Task: estimate the MN15 result for lithium disulfide (LiS) (space group P6$_{3}$/mmc, no. 194).
Answer: calculated band gap 4.39 eV